crystal  symmetry  theory  volume [Å³/atom]
Lu6(BO3)4(CO3)2(C2O4)  C2/c  r2SCAN  12.9
BaZn  Pm-3m  r2SCAN+rVV10  33.0
Th3In4  R-3  PBE  28.8
CsN6Na  R-3m  r2SCAN  19.9